Calculated properties

InLiSiTe4 [I-4] was studied in at 0 K, r2SCAN+rVV10, where its largest component of the clamped Pockels tensor equals 7.77 pm/V, its maximum clamped electro-optic figure of merit n³r equals 171.8 pm/V and its maximum clamped electro-optic figure of merit n³r/ε (ε along the field) equals 16.88 pm/V. Within at 0 K, r2SCAN, SrLaGaO4 [I4mm] is found to have a largest component of the clamped Pockels tensor of 3.19 pm/V, a clamped (n³r)_max of 28.7 pm/V and a largest clamped electro-optic figure of merit n³r/ε with ε along the field of 1.38 pm/V. GeSiON2 [Cm] was studied in at 0 K, r2SCAN, where its largest component of the clamped Pockels tensor equals 1.40 pm/V, its largest clamped electro-optic figure of merit n³r/ε with ε along the field equals 1.34 pm/V and its clamped (n³r)_max equals 9.3 pm/V. AlAuGeS4 [I-4] was studied in at 0 K, r2SCAN+rVV10, where its largest component of the clamped Pockels tensor equals 4.76 pm/V, its maximum clamped electro-optic figure of merit n³r equals 83.1 pm/V and its maximum clamped electro-optic figure of merit n³r/ε (ε along the field) equals 7.80 pm/V. Within at 0 K, r2SCAN+rVV10, AlNaSiTe4 [I-4] is found to have a largest component of the clamped Pockels tensor of 3.56 pm/V, a maximum clamped electro-optic figure of merit n³r of 58.1 pm/V and a maximum clamped electro-optic figure of merit n³r/ε (ε along the field) of 6.67 pm/V. RuYNaH6 [F-43m] was studied in at 0 K, r2SCAN, where its largest component of the clamped Pockels tensor equals 9.18 pm/V, its maximum clamped electro-optic figure of merit n³r equals 99.4 pm/V and its maximum clamped electro-optic figure of merit n³r/ε (ε along the field) equals 8.42 pm/V. KGe3NbO9 [P-6c2] was studied in at 0 K, r2SCAN, where its largest component of the clamped Pockels tensor equals 0.73 pm/V, its clamped (n³r)_max equals 3.8 pm/V and its largest clamped electro-optic figure of merit n³r/ε with ε along the field equals 0.40 pm/V. Within at 0 K, r2SCAN, cubic Sn2K2O3 is found to have a largest component of the clamped Pockels tensor of 0.55 pm/V, a clamped (n³r)_max of 5.4 pm/V and a largest clamped electro-optic figure of merit n³r/ε with ε along the field of 0.61 pm/V. Within at 0 K, r2SCAN, K3VO(CO3)(O2)2 [Cm] is found to have a largest component of the clamped Pockels tensor of 5.68 pm/V, a maximum clamped electro-optic figure of merit n³r/ε (ε along the field) of 2.92 pm/V and a maximum clamped electro-optic figure of merit n³r of 23.8 pm/V. LiSbP2O7 [P21] was studied in at 0 K, r2SCAN, where its largest component of the clamped Pockels tensor equals 10.63 pm/V, its clamped (n³r)_max equals 50.9 pm/V and its largest clamped electro-optic figure of merit n³r/ε with ε along the field equals 5.76 pm/V. Within at 0 K, r2SCAN, MoRbSbO6 [Ima2] is found to have a largest component of the clamped Pockels tensor of 8.09 pm/V, a clamped (n³r)_max of 61.8 pm/V and a largest clamped electro-optic figure of merit n³r/ε with ε along the field of 4.05 pm/V. Li2GeI4 [Imma] was studied in at 0 K, the Pockels tensor, where its largest component of the clamped Pockels tensor equals 0.00 pm/V, its maximum clamped electro-optic figure of merit n³r/ε (ε along the field) equals 0.00 pm/V and its maximum clamped electro-optic figure of merit n³r equals 0.00 pm/V. AgSbP2S6 [P21] was studied in at 0 K, r2SCAN+rVV10, where its largest component of the clamped Pockels tensor equals 14.08 pm/V, its clamped (n³r)_max equals 263.5 pm/V and its largest clamped electro-optic figure of merit n³r/ε with ε along the field equals 16.19 pm/V. AgInGeSe4 [I-4] was studied in at 0 K, r2SCAN+rVV10, where its largest component of the clamped Pockels tensor equals 6.61 pm/V, its maximum clamped electro-optic figure of merit n³r equals 125.7 pm/V and its maximum clamped electro-optic figure of merit n³r/ε (ε along the field) equals 12.54 pm/V. Within at 0 K, PBEsol, CaAl2O(BO3)2 [R32] is found to have a largest component of the clamped Pockels tensor of 1.39 pm/V, a maximum clamped electro-optic figure of merit n³r of 5.8 pm/V and a largest clamped electro-optic figure of merit n³r/ε with ε along the field of 0.98 pm/V. orthorhombic perovskite MgNaH3 was studied in at 0 K, the Pockels tensor, where its largest component of the clamped Pockels tensor equals 0.00 pm/V, its largest clamped electro-optic figure of merit n³r/ε with ε along the field equals 0.00 pm/V and its clamped (n³r)_max equals 0.0 pm/V.